Simulation summary

Q: What does rev-vdW-DF2 give for the reaction CHC(O)CHO* + O* → CHC(O)CO* + OH* on Cu(111) (remark: this method missed its lab check)?
A: The activation barrier with respect to the separately adsorbed reactants is 0.86 eV.

Task: estimate the GGA-PBEsol result for rs-Al0.75Sc0.25N with 4.17 cation% Lu (fully relaxed, single Al34Sc12Lu2N48 SQS) (remark: not checked against measurements).
Answer: a 4.207 Å

Task: estimate the DD-PBE0 on HSE06 geometries result for a vacancy of Ga in zinc-blende GaAs (F-43m) (charge -1, spin 1, about C3v symmetry, nucleus: As with 3 Ga at 2.43 Å, 3.63 Å from the atom with the most spin) (remark: probably depends on the cell's size; rough, as it's sensitive to the k-mesh).
Answer: ⁷⁵As nuclear quadrupole coupling constant -44.7 MHz

Q: What does HISS give for a defect pair of Sb at the Si position and a vacant Ge site in zincblende SiGe (ordered alloy, total magnetic moment 1 μB for q = 0 and 0 μB for q = -1) (remark: the same atoms are lower as another defect; may be a broken-symmetry spin state; it has rearranged away from the named sites; a lower electronic state was found; one vibration describes it poorly; such values missed their lab check)?
A: The Huang–Rhys factor S for relaxation in charge state 0 from the geometry of charge state -1 is 61, the effective vibrational quantum ħΩ at charge 0 along the generalized coordinate Q between charge states 0 and -1 is 11 meV, the Huang–Rhys factor S for relaxation in charge state -1 from the geometry of charge state 0 is 14, the effective vibrational quantum ħΩ at charge -1 along the generalized coordinate Q between charge states 0 and -1 is 14 meV and the full width at half maximum of the emission band at 0 K for hole capture at charge -1 is 0.08 eV.

Q: What does B3LYP-D4/C-PCM give for the second intermediate in the aqueous cleavage of the Si-F bond of Si(OH)2F-F by acid hydrolysis with H3O⁺ (3 further explicit waters, etchant at 1 mol/L, associative path; at this point: adduct)?
A: The distance between the central Si and the leaving F is 1.682 Å.

Q: What does LAK on r2SCAN geometries give for a Zn atom (bonded to 4 O; 3.42 Å from the defect) at interstitial H (charge -1; as H on metal; nearest metals Zn at 1.6 Å, In at 2.0 Å, Ga at 2.9 Å, Ga at 3.1 Å and In at 3.3 Å) in reduced-density amorphous InGaZnO4 (ρ = 5.24 g cm⁻³) (remark: such values missed their lab check; a learned potential made the glass; usually not the lowest form at this charge)?
A: The C_Q(⁶⁷Zn) is 18.5 MHz.

Task: estimate the HSE06 result for polar o-phase HfO2 (Pca2_1) doped with Al on 6.25% of cation sites, with 1.56% of the O sites vacant for charge compensation and a further 3.12% vacant uncompensated (no applied stress, random alloy modelled by one Hf30Al2O61 SQS, single-domain, axis convention: 1 the longest axis, 3 parallel to P on the fluorite-referenced branch) (remark: not checked against measurements).
Answer: piezoelectric coefficient e33 -1.05 C/m2, piezoelectric coefficient e31 -1.28 C/m2, piezoelectric coefficient e32 -1.00 C/m2, piezoelectric coefficient e15 -0.20 C/m2 and piezoelectric coefficient e24 0.78 C/m2

Task: estimate the transition-state theory on ωB97M-V//r2SCAN+rVV10 result for the reaction O-H* + RuCp2 → O-Ru(C5H5)* + CpH (RuCp2 = bis(cyclopentadienyl)ruthenium) at a full inhibitor layer of (dimethylamino)trimethylsilane (bound by SiMe3(NMe2) + H* → SiC3H9* + C2H7N; 0.7 per nm²) on methylated amorphous SiO2 with 2.8 Si-CH3/nm² and 1.4 OH/nm² (model of SiOCH) (lateral cell area 1.45 nm², under 10 Pa of gas) (remark: not checked against measurements; one patch of a glass that a learned potential made; the slab may have a lower form; with estimated vibrations).
Answer: Arrhenius activation energy E_a with the adsorbed state as initial state, T = 250 °C 2.76 eV, log10 of the rate constant from the adsorbed state in s⁻¹ at 250 °C -14.5, base-10 logarithm of the reverse rate coefficient in s⁻¹ at 250 °C 6.0, Arrhenius-form activation energy for release of the gaseous product from the surface at 250 °C 1.17 eV, 250 °C desorption rate constant of the gaseous product, as log10(k/s⁻¹) 7.3 and log10 of the reaction probability at 250 °C -25.3

Task: estimate the HSE06 on r2SCAN geometries result for an O atom (bonded to 2 In and 1 Zn; 3.69 Å from the defect) at an O vacancy holding one H (charge -1; as H on metal; the missing O was bonded to 2 In and 2 Zn; nearest metals In at 1.7 Å, Zn at 1.9 Å, Zn at 2.0 Å, Zn at 2.6 Å and Zn at 3.3 Å) in a-InGaZnO (In:Ga:Zn = 1:1:2) (remark: such values missed their lab check; a learned potential made the glass; it may ionize in a larger cell; metals trap two of the electrons, and in HSE06 such forms are almost never as stable as charge +1; includes a lasting rearrangement of the glass; the sign means little, as η is near 1).
Answer: ¹⁷O quadrupolar coupling constant C_Q -3.06 MHz

Task: estimate the PBE0-D3(BJ)//ωB97X-D3(BJ) result for the ligand redistribution SiF4(g) + SiH3N(CH3)2(g) → SiF3N(CH3)2(g) + SiH3F(g) (remark: not checked against measurements).
Answer: H(products) − H(reactants) at 298 K -12.9 kJ/mol

Q: What does rev-vdW-DF2 give for a single Sn atom adsorbed on graphene (remark: the same calculation in r2SCAN+rVV10 missed its lab check on metal adatoms)?
A: The atomic adsorption energy with respect to the isolated atom (negative means binding) is -0.491 eV.

Task: estimate the HISS result for Al2O3/Al0.25Ga0.75N(0001) interface with a nearby oxygen vacancy (0.8 Å into the amorphous Al2O3 from interface 1, the Ga face, (0001), of Al0.25Ga0.75N against Al2O3, total charge 0, reaction: the O vacancy + H2 → 2 H on its cations) (remark: one path at one site in one model; an end point may not be fully relaxed; not checked against measurements).
Answer: formation energy of the initial state from the neutral site and gas-phase H2 0.90 eV

Task: estimate the RPBE result for L10 PdZn (P4/mmm) (remark: not checked against measurements).
Answer: ballistic-limit conductance per cross-sectional area, current crossing the (001) plane 0.881 ×10¹⁵ S/m², ballistic-limit conductance per cross-sectional area, current crossing the (100) plane 0.600 ×10¹⁵ S/m², ballistic-limit conductance per cross-sectional area, current crossing the (110) plane 0.510 ×10¹⁵ S/m², ballistic-limit conductance per cross-sectional area, current crossing the (101) plane 0.664 ×10¹⁵ S/m², ballistic-limit conductance per cross-sectional area, current crossing the (111) plane 0.630 ×10¹⁵ S/m² and mean ballistic G/A, averaged over all planes 0.654 ×10¹⁵ S/m²

Q: What does r²SCAN give for an O atom (bonded to 2 Ga and 1 Zn; 2.47 Å from the defect) at an O vacancy holding two H (charge +2; as one H on metal and a hydroxyl; the missing O was bonded to 3 Ga; nearest metals Ga at 1.6 Å, Ga at 2.0 Å, Ga at 2.7 Å, Ga at 3.4 Å and Ga at 3.4 Å) in amorphous ternary oxide containing gallium and zinc in a mole ratio of 2 to 1 (remark: not checked against measurements; a learned potential made the glass; includes a lasting rearrangement of the glass; without the cell's charged background, about 0.2 eV higher per unit of positive charge; with the core hole its sign may differ)?
A: The O 1s binding energy shift in the initial-state approximation, relative to the O mean in the pristine film is 0.34 eV and the initial-state oxygen 1s core-electron binding energy minus that of the same atom without the defect is 0.14 eV.

Q: What does transition-state theory on r2SCAN+rVV10 give for the reaction Si-N + NH3 → Si-NH2 + H-N of one molecule with one Si-N bond in amorphous SiCN:H dielectric whose H atomic fraction is 39% (represented by Si36N22C28H54) (N bound to 3 Si is displaced from Si with 1 N and 3 C ligands, at a single representative 1.77 Å bond forming Si–N–Si angles of 113° and 119°) (remark: not checked against measurements; the glass is a bond-switching model; rough, as the saddle's unstable mode wasn't resolved; no tunnelling or back reaction)?
A: The log₁₀(k_0/s⁻¹) at 25 °C, with the zero-point term absorbed into the prefactor k_0 is 10.4, the log10 of the reaction rate constant k in s⁻¹ at 400 °C, starting from the molecular precursor state beside the bond is -6.7, the log10 of the reaction rate per bond in s⁻¹ at 400 °C, in equilibrium with the gas at 1 bar is -9.3, the log₁₀(k_0/s⁻¹) at 400 °C, with the zero-point term absorbed into the prefactor k_0 is 10.3, the log10 of the reaction rate constant k in s⁻¹ at 900 °C, starting from the molecular precursor state beside the bond is 0.5 and the log10 of the reaction rate per bond in s⁻¹ at 900 °C, in equilibrium with the gas at 1 bar is -3.1.

Task: estimate the r2SCAN+rVV10 result for the reaction WOCl4 → WOCl3* + Cl* (with one of the surface's O pulled off it and onto the W in the product's settled form) on a-Al2O3 slab with 7.2 surface OH per nm² (slab cell with a surface area of 1.11 nm²) (remark: not checked against measurements; one patch of a glass that a learned potential made; other bonds change too; the slab has a lower form).
Answer: ΔE_r for forming the adsorbed products from the non-interacting reactants, with the surface annealed -2.26 eV

Q: What does HSE06 + one-dimensional multiphonon theory give for a defect pair of a vacant Ga site and an interstitial H atom in α-gallium(III) nitride (M_tot = 1 μ_B at q = -1, M_tot = 0 μ_B at q = -2) (remark: from an extrapolated curve; other routes probably dominate; such values missed their lab check badly, and real capture can be far faster)?
A: The σ_p (direct multiphonon, 300 K, q = -2) is 1.8e-19 cm², the σ_p (direct multiphonon, 150 K, q = -2) is 1e-19 cm², the σ_p (direct multiphonon, 450 K, q = -2) is 6e-19 cm², the hole capture coefficient C_p at 300 K by direct multiphonon capture, initial charge state -2 is 1.8e-12 cm³/s and the activation energy of the hole capture cross section near 300 K for charge state -2 is 0.05 eV.

Task: estimate the HSE06 on r2SCAN+rVV10 geometries result for Hf-doped rocksalt Al0.75Sc0.25N with Hf on 6.25% of cation sites and charge-compensating cation vacancies on 2.08% (fully relaxed, single Al32Sc12Hf3N48 SQS) (remark: not checked against measurements).
Answer: VBM relative to wurtzite, aligned at the anions 0.36 eV and CBM relative to wurtzite CBM (aligned at the anions) -1.04 eV

Q: What does HSE06 give for a C dangling bond (three Si back bonds) near the interface of SiO2 with the polar faces of 4H-SiC (0.8 Å into the 4H-SiC from interface 2, the C face, (000-1), of 4H-SiC against SiO2, total charge 0, reaction: C• + H2 → C-H + H) (remark: one path at one site in one model; the products have a lower arrangement; this method missed its lab check)?
A: The final-state energy, E_FS, with the bare neutral dangling bond and H2 in the gas phase as the energy zero is 0.53 eV.

Q: What does r2SCAN-D4//ωB97X-D3(BJ) give for the gas-phase dissociation TaMe5 → TaMe4 + CH3 (remark: not checked against measurements; a structure keeps a stray imaginary mode)?
A: The BDE at 0 K is 2.25 eV.

Q: What does r²SCAN give for Al (aluminum) (Fm-3m) (pure shear stress on the (111) plane in the [-1-12] direction)?
A: The relative volume change at 1.4% shear strain is 0.0 %, the relative volume change at 3.5% shear strain is 0.1 %, the relative volume change at 7% shear strain is 0.4 %, the relative volume change at 10.5% shear strain is 0.9 % and the relative volume change at 14% shear strain is 1.7 %.

Task: estimate the ωB97M-V/C-PCM//B3LYP-D4 result for the aqueous cleavage of the Si-O bond of SiH(OSiH3)2-OSiH3 (a cluster model of hydrogen silsesquioxane) by HF with H3O⁺ (3 further explicit waters, etchant at 1 mol/L, its parts already together, associative path) (remark: this method missed its lab check).
Answer: relative Gibbs energy of the pre-reactive complex (25 °C, separated reactants as zero) 44.4 kJ/mol, first transition-state Gibbs energy referenced to infinitely separated reactants (silicon–fluorine bond formation and 3 hydrogen transfers, 25 °C) 85.6 kJ/mol, Gibbs free energy at 25 °C of adduct intermediate Int1 referenced to the infinitely separated reactants 53.5 kJ/mol, Gibbs free energy change from the separated reactants to the second intermediate, an adduct, at 25 °C 55.2 kJ/mol and Gibbs free energy change from the separated reactants to the product complex at 25 °C 27.9 kJ/mol

Q: What does ωB97M-V/SMD//B3LYP-D4 give for the second transition state in the aqueous cleavage of the Ga-O bond of [Ga(OH)3-OSi(OH)3]⁻ (a cluster model of a silicate of Ga) by HF with H3O⁺ (3 further explicit waters, etchant at 1 mol/L, its parts already together, a path on which the metal first binds the new group; at this point: H transfer)?
A: The Ga(central)–O(leaving) Wiberg index is 0.43, the charge of the central Ga in Knizia's intrinsic atomic orbital scheme is 1.37 e and the intrinsic atomic orbital (IAO) charge of the departing oxygen is -0.92 e.

Q: What does LAK on r2SCAN geometries give for an In atom (bonded to 6 O; 3.38 Å from the defect) at interstitial H (charge -1; as a hydroxyl; nearest metals Zn at 2.3 Å, Zn at 2.5 Å, In at 2.8 Å, In at 2.8 Å and Zn at 2.9 Å) in a-InGaZnO (In:Ga:Zn = 3:1:2) (remark: such values missed their lab check, which had only other elements; a learned potential made the glass; it may ionize in a larger cell; metals trap two of the electrons, and in HSE06 such forms are almost never as stable as charge +1)?
A: The ¹¹⁵In NMR quadrupolar coupling parameter C_Q is 231 MHz.

Task: estimate the r²SCAN result for an O atom (bonded to 3 In and 1 Zn; to 2 In and 1 Zn without the defect; 3.26 Å from the defect) at an O vacancy (charge +2; the missing O was bonded to 4 In; nearest metals In at 1.8 Å, In at 2.3 Å, In at 2.7 Å, In at 2.7 Å and In at 3.4 Å) in amorphous ternary oxide containing indium and zinc in a mole ratio of 1 to 1 (remark: such values missed their lab check; a learned potential made the glass; the structure isn't a minimum in HSE06; includes a lasting rearrangement of the glass).
Answer: ¹⁷O quadrupolar coupling constant C_Q 1.32 MHz and electric field gradient asymmetry parameter 0.25

Q: What does HSE06 give for substitutional La_Al in the a-Al2O3-based stack between Mo(110) electrodes, O excess 6.2 nm⁻² (2.4 Å from the electrode's outer plane at interface 1, at a site bonded to 5 O, 8.9×10¹³ per cm²) (remark: one site in one model)?
A: The defect-to-electrode electron transfer (Bader charge analysis) is 0.04 and the atoms-in-molecules (AIM) net charge on the lanthanum atom is 2.03 e.

Q: What does LDA give for 2L MoSe2 (R-type, AbA BcB → AbA CaC sliding) (under +1% biaxial strain, stacking listed bottom to top, anions in uppercase) (remark: not checked against measurements)?
A: The shear domain wall energy γ_DW from the Frenkel-Kontorova model is 1.035 eV/nm, the tensile domain wall energy (Frenkel-Kontorova model) is 1.651 eV/nm and the tensile domain wall width (Frenkel-Kontorova model) is 5.27 nm.

Task: estimate the rev-vdW-DF2//r2SCAN+rVV10 result for the reaction [C6H6N]* + Hf(MeCp)2Me2 → Me* + [C6H6N]Hf(MeCp)2Me (Hf(MeCp)2Me2 = dimethylbis(methylcyclopentadienyl)hafnium) at a full inhibitor layer of aniline (bound by aniline + OH* → C6H6N* + H2O; 4.2 per nm²) on a-HfO2 slab with 6.7 surface OH per nm² (slab cell with a surface area of 1.19 nm²) (remark: not checked against measurements; one patch of a glass that a learned potential made).
Answer: E(adsorbed products) − E(separated reactants) -0.65 eV and reaction energy to the fully separated products, referenced to the separated reactants 0.42 eV

Q: What does HSE06-D3(BJ)//r2SCAN+rVV10 give for the reaction N-H* + MoO2Cl2 → N-MoO2Cl* + HCl at a full inhibitor layer of trichloro(propyl)silane (bound by Si(nPr)Cl3 + H* → SiC3H7Cl2* + HCl; 2.6 per nm²) on NH2/NH-terminated amorphous Si3N4 (4.3 NH2/nm², 4.3 NH/nm²) (slab cell with a surface area of 1.16 nm²) (remark: not checked against measurements; its edge-sharing tetrahedra may be unusually reactive; one patch of a glass that a learned potential made; the slab has a lower form)?
A: The reaction energy to the fully separated products, referenced to the separated reactants is 0.34 eV.

Task: estimate the r²SCAN result for an O atom (bonded to 4 In; 3.68 Å from the defect) at interstitial H (charge -1; as H on metal; nearest metals Zn at 1.6 Å, In at 2.0 Å, In at 3.3 Å, Ga at 3.4 Å and In at 3.6 Å) in a-InGaZnO (In:Ga:Zn = 2:2:1) (remark: such values missed their lab check; a learned potential made the glass; usually not the lowest form at this charge; includes a lasting rearrangement of the glass).
Answer: ¹⁷O quadrupolar coupling constant C_Q -2.58 MHz and electric field gradient asymmetry parameter 0.33

Task: estimate the RPBE on r2SCAN geometries result for vacancy-mediated migration of Co in VN (vanadium mononitride) (P-6m2) (substituting for V, as a complex with a vacant V site) (remark: not checked against measurements; activation energies built on it missed their lab check).
Answer: E_m in the (001) plane 2.04 eV, E_m (3D), upper bound 2.74 eV and highest saddle-point energy for solute jumps, relative to the most stable solute–vacancy pair 1.76 eV

Task: estimate the LDA result for lithium- and boron-codoped wurtzite ZnO, with 16.7% and 16.7% of cation sites occupied, respectively (fully relaxed, one Zn32Li8B8O48 SQS, uniform switching through the layered hexagonal (P6_3/mmc) structure) (remark: not checked against measurements).
Answer: ferroelectric switching barrier 154.9 meV per formula unit, energy difference between the reversed and initial states at fixed dopant positions 17.2 meV per formula unit and P_sp (half the switching charge along c) 91.4 μC/cm²